clean Ru(0001) vs. SiOCH modelled as methylated a-SiO$_2$ with 2.8 Si-CH$_3$/nm² and 1.4 OH/nm², initial uptake of tricarbonyl(2,3-dimethylbutadiene)ruthenium after the inhibitor butanal (100 Pa; a layer with a one-molecule gap in each cell wherever it stays), precursor at 10 Pa
functional: transition-state theory on r²SCAN+rVV10 (no better than guessing on published processes)
remark: this method missed its lab check on sticking probabilities; first steps on ideal surfaces, not a film's selectivity; one patch of a glass that a learned potential made; the limits are for a further step that takes 1 s or no time; the slab may have a lower form; this approach missed its lab check on selectivity; uptake on Ru(0001) may be too high; uptake on SiOCH may be too low
lower limit of log10 of the uptake rate on Ru(0001) over that on SiOCH (250 °C): 12.0
lower limit of log10 of the uptake rate on Ru(0001) over that on SiOCH (350 °C): 11.1
upper limit of log10 of the uptake rate on Ru(0001) over that on SiOCH (250 °C): 13.6
upper limit of log10 of the uptake rate on Ru(0001) over that on SiOCH (350 °C): 13.7